Relaxed structures from a DFT study of an O vacancy near the interface of amorphous SiO2 on β-Ga2O3(-201)

They can include metastable forms and reference structures, such as a clean host or a free molecule. Learned potentials proposed many of the starting structures, and made any amorphous part.

A reaction's end (FGa60HO155Si33), relaxed in r2SCAN:
250
Lattice="10.5862 0 0 0.3246 10.5813 0 0 0 27.0751" pbc="T T T"
Ga 4.106 6.879 0.289
Ga 8 0.626 0.378
Ga 10.276 2.915 0.642
Ga 1.772 4.792 0.688
O 9.796 1.129 0.83
O 3.526 5.2 0.82
O 5.831 7.205 0.897
O 8.053 9.428 0.902
O 1.442 3.053 1.112
O 8.967 6.551 1.051
O 2.056 0.363 1.225
Ga 6.382 8.868 1.33
O 10.751 8.91 1.265
O 6.952 1.669 1.423
O 3.037 8.037 1.372
O 4.126 2.405 1.48
O 6.307 4.498 1.456
O 5.143 10.143 1.531
O 9.083 3.881 1.578
O 0.842 6.006 1.684
Ga 4.569 4.118 2.212
Ga 0.164 0.104 2.28
Ga 7.454 3.265 2.317
Ga 6.598 6.129 2.321
Ga 9.042 8.488 2.282
Ga 5.327 1.24 2.351
Ga 2.484 2.122 2.411
Ga 1.49 7.57 2.428
Ga 3.535 9.633 2.421
Ga 9.703 5.484 2.539
O 7.213 8.016 2.976
O 0.801 1.55 3.316
O 1.719 9.334 3.328
O 9.539 10.079 3.268
O 2.991 3.71 3.393
O 7.963 5.324 3.45
O 5.09 5.702 3.378
O 10.05 7.304 3.417
O 3.497 0.767 3.464
O 5.794 2.896 3.463
O 6.379 0.115 3.642
O 8.545 2.298 3.662
O 0.145 4.402 3.733
O 4.552 8.556 3.674
O 2.334 6.557 3.785
Ga 8.046 0.625 4.178
Ga 10.242 2.704 4.206
Ga 1.857 4.841 4.239
Ga 4.06 6.89 4.266
Ga 6.21 9.059 4.266
Ga 1.558 9.43 5.228
Ga 3.431 0.944 5.311
Ga 5.611 3.088 5.273
Ga 7.789 5.232 5.295
Ga 9.952 7.329 5.288
O 3.235 9.844 5.847
O 5.115 1.413 5.88
O 7.3 3.56 5.872
O 9.479 5.656 5.893
O 1.046 7.778 5.855
O 0.07 0.047 6.009
O 6.596 6.425 6.019
O 8.74 8.521 5.989
O 7.906 0.725 6.056
O 2.275 2.152 6.078
O 10.111 2.821 6.077
O 4.453 4.264 6.078
O 1.697 4.924 6.101
O 3.867 7.037 6.108
O 6.033 9.171 6.088
Ga 9.408 10.046 7.035
Ga 6.116 0.367 7.131
Ga 0.719 1.567 7.082
Ga 8.319 2.466 7.079
Ga 2.914 3.675 7.12
Ga 10.526 4.551 7.11
Ga 5.071 5.795 7.102
Ga 2.101 6.673 7.086
Ga 7.218 7.928 7.103
Ga 4.253 8.805 7.121
O 9.519 1.222 8.085
O 3.296 5.417 8.119
O 0.556 6.086 8.127
O 5.468 7.55 8.095
O 2.703 8.205 8.111
O 7.636 9.681 8.084
O 4.876 10.358 8.118
O 6.798 1.881 8.181
O 1.125 3.317 8.157
O 8.972 3.952 8.172
O 10.429 8.959 8.247
O 1.723 0.495 8.321
O 6.118 4.724 8.321
O 8.268 6.821 8.292
O 3.942 2.616 8.377
Ga 9.96 7.285 8.827
Ga 7.797 5.152 8.909
Ga 1.532 9.398 8.855
Ga 3.401 0.947 8.975
Ga 5.617 3.069 8.976
Ga 9.367 1.337 9.926
Ga 0.977 3.419 10.034
Ga 3.148 5.523 9.973
Ga 5.292 7.667 9.958
Ga 7.45 9.819 9.954
O 7.015 8.089 10.412
O 9.175 10.245 10.414
O 4.843 5.963 10.473
O 0.432 1.767 10.585
O 2.658 3.873 10.611
O 2.041 6.772 10.742
O 9.845 7.312 10.682
O 4.21 8.922 10.673
O 1.341 9.431 10.692
O 6.001 0.363 10.827
O 3.177 1.14 10.789
O 5.626 3.235 10.837
O 7.68 5.197 10.783
O 10.373 4.571 10.912
O 8.331 2.28 11.258
Ga 8.004 7.034 11.61
Ga 10.247 9.167 11.612
Ga 0.513 6.174 11.678
Ga 2.717 8.365 11.728
Ga 5.755 4.92 11.811
Ga 1.518 0.685 11.896
Ga 6.449 1.835 11.988
Ga 3.578 2.793 12.008
Ga 8.792 4.13 11.979
Ga 4.695 10.442 11.959
O 8.679 8.637 12.475
O 6.403 6.463 12.636
O 10.414 0.154 12.657
O 2.97 9.991 12.69
O 4.789 1.578 12.796
O 0.746 7.856 12.825
Ga 9.151 1.396 12.91
O 1.964 2.286 12.919
O 4.22 4.414 12.855
O 9.015 5.947 12.933
O 1.446 5.135 12.979
O 3.688 7.271 12.962
O 7.019 3.676 13.171
O 5.73 9.36 13.193
O 9.711 3.091 13.332
O 7.518 0.726 13.354
Ga 3.105 5.692 13.582
Ga 7.508 9.494 13.557
Ga 0.871 3.518 13.703
Ga 5.408 7.619 13.714
Si 8.471 6.562 14.421
O 7.421 7.821 14.545
Si 0.626 7.862 14.461
Si 7.054 3.853 14.831
O 1.735 6.792 15.013
O 9.84 7.213 15.038
O 0.919 9.36 14.964
O 7.898 5.221 15.16
O 0.77 4.138 15.42
O 4.781 7.205 15.372
O 7.681 2.509 15.515
O 5.581 4.032 15.506
O 9.318 0.397 15.741
O 3.16 5.053 15.716
Si 1.538 5.434 15.938
Si 0.554 10.411 16.138
O 1.219 1.126 16.312
Si 8.1 1.245 16.437
O 3.509 2.599 16.358
Si 4.264 4.032 16.421
Si 4.78 7.979 16.748
O 6.848 0.284 16.861
O 3.834 9.323 16.855
O 6.307 8.428 17.126
Si 2.297 1.962 17.225
O 0.898 5.964 17.294
O 0.583 9.478 17.448
O 8.736 1.783 17.818
O 4.525 4.519 17.958
O 4.141 7.069 17.955
Si 6.705 9.738 17.978
O 1.717 3.199 18.127
O 7.73 4.171 18.168
O 2.948 0.961 18.291
Si 3.756 10.014 18.336
O 8.989 6.442 18.521
Si 10.594 6.18 18.625
Si 4.771 5.885 18.844
O 5.325 10.062 18.832
Si 8.036 2.757 18.894
O 6.345 6.236 18.96
Si 0.972 9.057 18.963
O 7.951 9.461 18.984
Si 7.772 5.519 19.074
O 2.565 9.287 19.199
O 0.656 7.496 19.295
O 10.676 4.769 19.412
O 6.643 2.128 19.487
Si 0.969 3.424 19.55
F 0.229 2.046 19.758
O 10.518 9.954 19.829
H 8.919 2.929 20.015
Si 8.949 9.781 20.229
O 4.14 5.857 20.348
O 7.951 5.066 20.621
O 1.72 3.662 20.929
O 8.084 0.533 20.95
Si 6.822 1.538 21.005
O 8.981 8.594 21.337
O 5.48 0.744 21.414
O 3.275 10.236 21.736
O 3.496 2.278 22.032
O 7.263 2.769 21.968
Si 7.325 4.394 21.964
Si 4.42 5.664 21.961
O 5.791 4.839 22.094
Si 4.065 0.792 22.184
Si 2.441 3.443 22.346
O 0.825 8.783 22.533
O 3.217 4.819 22.643
Si 9.759 8.69 22.763
Si 2.118 9.748 22.829
O 4.567 7 22.867
O 8.264 4.922 23.162
O 1.151 0.567 23.283
O 9.239 10.063 23.478
O 1.454 3.082 23.608
O 9.286 7.375 23.583
O 4.361 0.611 23.762
O 3.015 9.169 24.044
Si 8.256 6.227 24.127
O 6.727 6.671 24.267
Si 0.929 1.731 24.354
Si 5.234 7.262 24.356
O 5.535 8.851 24.592
O 9.941 1.628 24.74
Si 4.341 9.91 24.665
Si 8.983 0.284 24.883
O 8.713 5.791 25.598
O 4.282 6.772 25.555
O 7.678 0.789 25.661
O 1.706 1.457 25.771
O 9.874 9.704 25.889
O 4.054 10.427 26.17
O 10.798 7.25 26.298
O 1.746 9.427 26.322
Si 2.232 0.196 26.67
O 10.719 4.652 26.705
Si 0.33 8.803 26.686
Si 9.78 6.05 26.76

A reaction's end (FGa60HO155Si33), relaxed in r2SCAN:
250
Lattice="10.5862 0 0 0.3246 10.5813 0 0 0 27.0751" pbc="T T T"
Ga 4.109 6.864 0.312
Ga 8.007 0.592 0.384
Ga 10.275 2.889 0.649
Ga 1.77 4.771 0.689
O 3.527 5.179 0.822
O 9.798 1.103 0.851
O 5.837 7.183 0.915
O 8.062 9.398 0.922
O 1.446 3.027 1.099
O 8.982 6.542 1.071
O 2.11 0.334 1.2
O 10.791 8.877 1.284
O 6.959 1.647 1.421
O 3.042 8.013 1.394
Ga 6.389 8.846 1.35
O 4.138 2.39 1.479
O 6.312 4.481 1.468
O 5.149 10.123 1.525
O 9.087 3.86 1.589
O 0.852 5.974 1.707
Ga 4.572 4.101 2.216
Ga 0.165 0.078 2.29
Ga 7.458 3.241 2.323
Ga 6.6 6.109 2.339
Ga 9.05 8.456 2.288
Ga 5.333 1.221 2.352
Ga 2.492 2.1 2.397
Ga 1.491 7.551 2.444
Ga 3.539 9.62 2.424
Ga 9.71 5.46 2.553
O 7.217 7.995 2.996
O 0.809 1.53 3.309
O 1.726 9.326 3.339
O 9.544 10.05 3.279
O 2.99 3.69 3.391
O 5.089 5.684 3.391
O 10.059 7.285 3.431
O 3.504 0.755 3.465
O 5.799 2.877 3.468
O 7.968 5.309 3.462
O 6.382 0.097 3.646
O 8.55 2.274 3.669
O 0.148 4.378 3.749
O 4.556 8.544 3.681
O 2.334 6.543 3.804
Ga 8.05 0.602 4.185
Ga 10.247 2.679 4.213
Ga 1.861 4.822 4.245
Ga 4.061 6.878 4.275
Ga 6.212 9.043 4.278
Ga 1.555 9.428 5.237
Ga 3.426 0.941 5.312
Ga 5.608 3.083 5.277
Ga 7.787 5.227 5.307
Ga 9.949 7.324 5.3
O 5.109 1.409 5.887
O 7.296 3.555 5.88
O 9.476 5.652 5.906
O 1.042 7.777 5.867
O 3.231 9.843 5.856
O 0.064 0.045 6.018
O 6.592 6.422 6.027
O 8.734 8.516 6
O 7.901 0.718 6.063
O 2.269 2.148 6.085
O 10.107 2.813 6.085
O 4.449 4.26 6.086
O 1.693 4.918 6.109
O 3.863 7.034 6.117
O 6.027 9.168 6.098
Ga 9.401 10.044 7.047
Ga 6.108 0.365 7.137
Ga 0.712 1.563 7.094
Ga 8.314 2.462 7.086
Ga 2.908 3.671 7.128
Ga 10.522 4.547 7.117
Ga 5.065 5.793 7.111
Ga 2.096 6.67 7.092
Ga 7.211 7.927 7.115
Ga 4.245 8.805 7.129
O 9.511 1.221 8.097
O 3.288 5.416 8.127
O 0.551 6.083 8.139
O 5.459 7.551 8.104
O 2.696 8.202 8.122
O 7.627 9.681 8.092
O 4.869 10.357 8.131
O 6.791 1.879 8.188
O 1.117 3.317 8.167
O 8.966 3.949 8.184
O 1.715 0.492 8.331
O 6.11 4.724 8.33
O 8.258 6.819 8.303
O 10.421 8.957 8.258
O 3.933 2.616 8.388
Ga 9.951 7.281 8.837
Ga 7.789 5.149 8.92
Ga 1.524 9.396 8.866
Ga 3.391 0.948 8.986
Ga 5.61 3.068 8.983
Ga 9.35 1.353 9.939
Ga 0.961 3.431 10.044
Ga 3.132 5.535 9.98
Ga 5.274 7.682 9.964
Ga 7.429 9.835 9.96
O 6.996 8.105 10.418
O 9.154 10.26 10.418
O 4.825 5.979 10.479
O 0.419 1.778 10.593
O 2.639 3.889 10.625
O 9.824 7.314 10.692
O 4.188 8.933 10.685
O 1.321 9.434 10.701
O 5.979 0.384 10.828
O 3.154 1.155 10.8
O 5.617 3.249 10.843
O 7.665 5.204 10.795
O 2.029 6.782 10.762
O 10.363 4.581 10.938
O 8.321 2.3 11.277
Ga 7.986 7.046 11.613
Ga 10.226 9.182 11.612
Ga 0.501 6.187 11.694
Ga 2.698 8.38 11.745
Ga 5.739 4.935 11.812
Ga 1.493 0.708 11.913
Ga 6.427 1.854 11.998
Ga 3.551 2.812 12.022
Ga 8.777 4.142 11.999
Ga 4.669 10.464 11.961
O 8.657 8.656 12.476
O 6.378 6.481 12.637
O 10.387 0.173 12.659
O 2.943 10.01 12.7
O 4.762 1.597 12.804
O 0.701 7.867 12.833
Ga 9.129 1.414 12.943
O 1.935 2.315 12.939
O 4.204 4.431 12.856
O 1.425 5.165 13.021
O 8.973 5.953 12.956
O 3.657 7.293 12.999
O 6.986 3.681 13.196
O 5.706 9.387 13.187
O 7.481 0.759 13.357
O 9.691 3.109 13.365
Ga 7.486 9.524 13.549
Ga 3.096 5.701 13.605
Ga 0.85 3.546 13.746
Ga 5.39 7.647 13.711
Si 8.409 6.58 14.429
Si 0.553 7.887 14.465
O 7.385 7.859 14.535
Si 6.991 3.871 14.852
O 0.85 9.382 14.96
O 1.668 6.87 15.059
O 9.777 7.223 15.053
O 7.791 5.265 15.18
O 4.827 7.243 15.392
O 5.494 3.981 15.508
O 0.736 4.199 15.46
O 9.222 0.399 15.626
O 7.667 2.578 15.584
O 3.131 5.166 15.669
Si 1.49 5.513 15.959
Si 0.452 10.448 16.097
O 1.132 1.14 16.263
O 3.227 2.776 16.384
Si 4.164 4.087 16.399
Si 8.136 1.309 16.465
Si 4.849 8.046 16.749
O 3.869 9.366 16.835
O 6.882 0.425 17.008
O 6.37 8.53 17.122
Si 2.104 2.003 17.256
O 0.895 5.98 17.365
O 0.449 9.589 17.457
O 9.054 1.739 17.726
O 4.443 4.552 17.933
O 4.267 7.139 17.977
Si 6.729 9.81 18.033
O 2.994 1.06 18.195
O 8.218 4.134 18.217
O 1.285 2.968 18.283
Si 3.768 10.11 18.284
Si 10.692 6.309 18.745
O 9.072 6.484 18.733
Si 4.841 5.887 18.801
O 6.449 6.04 18.84
O 5.318 10.122 18.832
Si 8.747 2.767 18.937
Si 0.933 9.236 18.958
Si 7.898 5.432 19.133
O 2.528 9.463 19.136
O 7.949 9.488 19.059
O 0.702 7.681 19.308
Si 0.412 3.432 19.585
O 7.395 2.186 19.663
O 0.427 5.051 19.7
O 10.481 10.117 19.873
O 4.231 5.919 20.297
Si 8.94 9.745 20.324
O 7.921 4.889 20.668
O 1.124 3.042 21.023
Si 6.943 1.531 21.088
O 7.951 0.297 21.242
O 5.429 0.935 21.169
O 9.107 8.479 21.321
O 3.288 10.234 21.669
H 10.482 2.404 21.769
O 3.388 2.268 21.937
Si 4.317 5.587 21.897
Si 7.236 4.319 22.042
Si 4.075 0.825 22.053
O 5.682 4.756 22.108
F 9.648 2.177 22.153
O 7.138 2.709 22.164
Si 2.224 3.321 22.233
O 2.94 4.767 22.23
O 0.886 8.738 22.526
Si 9.828 8.603 22.777
Si 2.149 9.75 22.786
O 4.43 6.846 22.914
O 8.193 4.885 23.205
O 1.171 0.562 23.253
O 9.314 9.956 23.524
O 4.457 0.595 23.614
O 9.314 7.294 23.584
O 1.44 3.06 23.65
O 3.053 9.197 23.998
Si 8.23 6.201 24.144
O 6.695 6.647 24.237
Si 5.192 7.22 24.336
Si 0.932 1.684 24.373
O 5.538 8.814 24.473
Si 4.4 9.93 24.568
O 9.971 1.54 24.831
Si 9.01 0.202 24.914
O 8.682 5.805 25.629
O 4.277 6.788 25.58
O 7.682 0.697 25.662
O 1.758 1.414 25.757
O 9.902 9.652 25.948
O 4.12 10.431 26.086
O 0.248 7.209 26.319
O 1.805 9.378 26.317
Si 2.3 0.155 26.644
O 10.705 4.631 26.713
Si 0.388 8.761 26.707
Si 9.78 6.035 26.771

A reaction's end (FGa60HO155Si33), relaxed in r2SCAN:
250
Lattice="10.5862 0 0 0.3246 10.5813 0 0 0 27.0751" pbc="T T T"
Ga 4.079 6.854 0.308
Ga 7.974 0.612 0.376
Ga 10.254 2.903 0.645
Ga 1.746 4.781 0.692
O 9.771 1.118 0.827
O 3.5 5.182 0.853
O 5.807 7.192 0.897
O 8.032 9.416 0.909
O 1.419 3.044 1.119
O 8.944 6.543 1.062
O 2.031 0.354 1.226
Ga 6.359 8.856 1.328
O 10.73 8.898 1.268
O 6.934 1.662 1.422
O 3.015 8.027 1.375
O 4.109 2.396 1.484
O 6.29 4.491 1.461
O 5.124 10.134 1.527
O 9.066 3.873 1.584
O 0.82 6 1.683
Ga 4.553 4.107 2.222
Ga 0.146 0.096 2.28
Ga 7.438 3.256 2.319
Ga 6.584 6.12 2.325
Ga 9.022 8.479 2.287
Ga 5.31 1.231 2.35
Ga 2.467 2.114 2.415
Ga 1.468 7.562 2.434
Ga 3.516 9.625 2.419
Ga 9.688 5.476 2.545
O 7.194 8.006 2.978
O 0.783 1.541 3.317
O 1.704 9.329 3.33
O 9.523 10.071 3.271
O 2.978 3.693 3.408
O 5.078 5.695 3.385
O 10.04 7.301 3.422
O 3.483 0.759 3.464
O 5.782 2.89 3.466
O 7.952 5.321 3.455
O 6.364 0.11 3.642
O 8.531 2.292 3.664
O 0.134 4.395 3.737
O 4.536 8.551 3.673
O 2.321 6.548 3.786
Ga 8.031 0.619 4.179
Ga 10.228 2.698 4.208
Ga 1.846 4.832 4.245
Ga 4.046 6.884 4.267
Ga 6.194 9.053 4.266
Ga 1.557 9.435 5.23
Ga 3.429 0.949 5.312
Ga 5.608 3.092 5.276
Ga 7.788 5.236 5.301
Ga 9.952 7.332 5.293
O 3.233 9.849 5.85
O 5.113 1.417 5.881
O 7.299 3.563 5.875
O 9.479 5.66 5.897
O 1.046 7.782 5.858
O 0.071 0.054 6.012
O 6.598 6.431 6.023
O 8.742 8.526 5.993
O 7.904 0.729 6.058
O 2.276 2.159 6.082
O 10.11 2.825 6.08
O 4.455 4.271 6.083
O 1.696 4.928 6.106
O 3.866 7.041 6.109
O 6.032 9.175 6.088
Ga 9.411 10.053 7.036
Ga 6.118 0.375 7.132
Ga 0.721 1.574 7.085
Ga 8.32 2.473 7.081
Ga 2.916 3.682 7.124
Ga 10.528 4.557 7.114
Ga 5.073 5.803 7.106
Ga 2.104 6.679 7.089
Ga 7.221 7.936 7.105
Ga 4.255 8.813 7.122
O 9.524 1.231 8.087
O 3.3 5.427 8.123
O 0.56 6.094 8.13
O 5.472 7.56 8.097
O 2.707 8.213 8.113
O 7.641 9.69 8.085
O 4.88 10.366 8.12
O 6.8 1.889 8.182
O 1.129 3.327 8.161
O 8.975 3.959 8.176
O 10.435 8.97 8.249
O 1.728 0.507 8.324
O 6.124 4.735 8.324
O 8.274 6.833 8.296
O 3.948 2.627 8.38
Ga 9.968 7.296 8.83
Ga 7.803 5.163 8.912
Ga 1.539 9.409 8.855
Ga 3.407 0.958 8.977
Ga 5.624 3.08 8.977
Ga 9.385 1.355 9.928
Ga 0.993 3.439 10.039
Ga 3.159 5.543 9.978
Ga 5.304 7.688 9.958
Ga 7.468 9.834 9.954
O 7.028 8.107 10.412
O 9.192 10.263 10.413
O 4.856 5.984 10.473
O 0.449 1.785 10.59
O 2.675 3.891 10.615
O 2.052 6.792 10.746
O 9.862 7.335 10.685
O 4.224 8.944 10.673
O 1.357 9.453 10.692
O 6.021 0.38 10.829
O 3.195 1.159 10.792
O 5.648 3.255 10.839
O 7.699 5.217 10.785
O 10.39 4.591 10.917
O 8.352 2.295 11.264
Ga 8.024 7.057 11.607
Ga 10.266 9.19 11.612
Ga 0.525 6.197 11.688
Ga 2.731 8.387 11.73
Ga 5.774 4.944 11.807
Ga 1.537 0.708 11.9
Ga 6.472 1.852 11.983
Ga 3.599 2.816 12.013
Ga 8.811 4.151 11.984
Ga 4.712 10.463 11.959
O 8.695 8.665 12.47
O 6.429 6.482 12.635
O 10.434 0.173 12.663
O 2.988 10.014 12.692
O 4.813 1.6 12.796
O 0.779 7.893 12.831
Ga 9.175 1.42 12.918
O 1.985 2.309 12.924
O 4.242 4.437 12.855
O 9.055 5.984 12.93
O 1.468 5.16 12.983
O 3.711 7.293 12.954
O 7.074 3.711 13.168
O 5.75 9.383 13.192
O 9.738 3.113 13.338
O 7.54 0.755 13.372
Ga 3.128 5.718 13.586
Ga 7.527 9.522 13.557
Ga 0.897 3.545 13.711
Ga 5.43 7.641 13.702
Si 8.518 6.607 14.418
O 7.449 7.848 14.54
Si 0.671 7.907 14.468
Si 7.116 3.904 14.823
O 1.767 6.822 15.014
O 9.874 7.277 15.035
O 0.977 9.4 14.983
O 7.974 5.258 15.163
O 0.799 4.171 15.426
O 4.805 7.222 15.358
O 7.719 2.566 15.547
O 5.639 4.123 15.461
O 9.394 0.488 15.722
O 3.189 5.085 15.721
Si 1.564 5.468 15.951
Si 0.626 10.491 16.124
O 1.305 1.199 16.27
O 3.634 2.616 16.269
Si 8.145 1.278 16.426
Si 4.33 4.077 16.381
Si 4.817 7.998 16.732
O 6.907 0.287 16.813
O 3.873 9.342 16.841
O 6.349 8.441 17.094
Si 2.414 2.029 17.16
O 0.885 6.024 17.279
O 0.624 9.611 17.468
O 8.74 1.764 17.853
O 4.625 4.538 17.918
O 4.193 7.088 17.945
Si 6.763 9.747 17.938
O 1.931 3.314 18.053
O 3.038 1.019 18.234
O 7.868 4.17 18.265
Si 3.817 10.066 18.306
Si 10.7 6.227 18.686
O 9.081 6.424 18.698
Si 4.846 5.899 18.811
O 5.39 10.093 18.791
Si 8.056 2.728 18.928
O 6.422 6.256 18.907
O 8.017 9.469 18.938
Si 1.02 9.158 18.97
H 0.157 2.2 19.111
Si 7.82 5.525 19.171
O 2.616 9.385 19.192
O 0.732 7.593 19.281
Si 0.98 3.354 19.399
O 6.674 2.139 19.528
O 0.377 4.864 19.499
O 10.543 10.027 19.858
F 9.037 2.833 20.169
Si 8.967 9.774 20.226
O 4.216 5.855 20.309
O 7.814 5.045 20.714
O 1.55 3.134 20.885
O 8.014 0.464 20.983
Si 6.771 1.488 21.036
O 9.008 8.556 21.298
O 5.403 0.704 21.355
O 3.215 10.231 21.762
Si 4.326 5.596 21.931
O 7.154 2.694 22.043
Si 7.207 4.32 22.042
Si 4.035 0.757 22.208
O 3.524 2.27 22.169
O 5.656 4.726 22.184
Si 2.324 3.329 22.28
O 2.988 4.796 22.383
O 0.79 8.734 22.562
Si 9.721 8.634 22.76
O 4.455 6.896 22.897
Si 2.073 9.713 22.856
O 8.173 4.833 23.226
O 1.096 0.52 23.32
O 9.209 7.312 23.547
O 9.185 10 23.48
O 1.376 3.048 23.596
O 4.41 0.506 23.755
Si 8.189 6.174 24.14
O 2.982 9.127 24.055
O 6.654 6.601 24.261
Si 0.863 1.706 24.362
Si 5.153 7.169 24.372
O 5.47 8.75 24.647
O 9.874 1.591 24.736
Si 4.314 9.85 24.68
Si 8.929 0.239 24.878
O 8.667 5.791 25.618
O 4.211 6.673 25.575
O 7.623 0.737 25.66
O 1.646 1.451 25.781
O 9.839 9.677 25.891
O 4.015 10.423 26.163
O 10.771 7.234 26.299
O 1.713 9.417 26.323
Si 2.195 0.19 26.669
O 10.689 4.641 26.707
Si 0.301 8.786 26.689
Si 9.75 6.039 26.767
